Calculated properties

## BHN(CH3)2* dissociation into N(CH3)2* and BH* on Mo(111)
rev-vdW-DF2 results
B-N bond length in the transition state (breaking bond): 2.22 angstrom
abs(ν_imag) at the TS, rigid slab: 193 cm^-1
total net Bader charge of the adsorbed species in the TS geometry: -0.94 e
zero-point vibrational energy correction to the forward reaction barrier: -0.06 eV